Simulation summary

1. cubic Li2S(110), thickness t = 10.1 Å: r2SCAN electron affinity χ 1.69 eV
2. CoTeI, 2D form: PBEsol electron affinity χ 4.15 eV
3. tetragonal NbYO4(001) (I41/a), thickness t = 10.9 Å: LDA electron affinity χ 3.80 eV
4. Ba2CaAg2S4 (barium calcium silver sulfide) (C2/m), (010) face, thickness t = 4.0 Å: vdW-DF-C09 electron affinity χ 1.52 eV
5. BaO (barium oxide) (P63/mmc), (10-10) face, thickness t = 3.9 Å: PBEsol electron affinity χ 1.08 eV [experimental value: BaO (Fm-3m): electron affinity = 0.6 eV (approximate, oxide cathode, photoemission and absorption thresholds)]
6. AlVO4 (aluminum vanadium oxide) (Cmcm), (110) face, thickness t = 4.5 Å: WC electron affinity χ 6.34 eV
7. SrSnF6 (strontium tin fluoride) (Fm-3m), (001) face, thickness t = 8.7 Å: HISS+SOC electron affinity χ 2.96 eV
8. PdAs2O6(11-20) (P-31m), thickness t = 7.3 Å: PBEsol electron affinity χ 6.44 eV
9. AcPtI, sheet: HSE12 electron affinity χ 4.02 eV
10. Rb2Cu2ZrS4 (rubidium copper zirconium sulfide) (C2/m), (010) face, thickness t = 7.6 Å: MVS electron affinity χ 2.35 eV
11. Al3B2As5(11-20) (R3m), thickness t = 5.6 Å: rev-vdW-DF2 electron affinity χ 4.18 eV
12. SrMg2O3 (strontium magnesium oxide) (Immm), (010) face, thickness t = 8.3 Å: r²SCAN+D3(BJ)-ATM electron affinity χ 1.36 eV
13. CsScS2 (R3m), (11-20) surface, 9.6 Å film: r²SCAN+rVV10+SOC electron affinity χ 2.06 eV
14. BiIn3S6 (bismuth indium sulfide) (P21/m), (010) face, thickness t = 7.7 Å: HISS+SOC electron affinity χ 4.52 eV
15. Cu2SiSSe2(100) (Cmc21), thickness t = 17.0 Å: r2SCAN electron affinity χ 3.61 eV
16. Al4InAsSb4(11-20) (R3m), thickness t = 4.3 Å: LDA electron affinity χ 3.83 eV
17. Rb2MnHgCl6 (rubidium manganese mercury chloride) (Fm-3m), (100) face, thickness t = 14.4 Å: HSE06 (remark: not the ground state) electron affinity χ 4.96 eV
18. Ga2SeS (Cm), 2D form, 1L nanosheet: r²SCAN+D3(BJ) (remark: doubtful) electron affinity χ 3.50 eV
19. ScBr3, sheet: MS-PBEl electron affinity χ 3.78 eV
20. CsAg3Se2 (cesium silver selenide) (C2/m), (100) face, thickness t = 7.6 Å: sX-LDA electron affinity χ 3.19 eV
21. Mg3S2Se (Immm), (010) surface, 5.3 Å film: HSE06 electron affinity χ 2.35 eV
22. AsS2 (C2), 2D form, number of layers: 2: r²SCAN+D3(BJ)-ATM (remark: doubtful: the cells may differ in a second way, such as a distortion that only some of them made, so their differences needn't come from the stated change) electron affinity χ 3.56 eV
23. MgCdTe2 (magnesium cadmium telluride) (R3m), (11-20) face, thickness t = 11.4 Å: mBEEF electron affinity χ 3.65 eV
24. Mg2Ga2S5 (magnesium gallium sulfide) (P-3m1), 2D form, number of layers: 2: TASK electron affinity χ 3.07 eV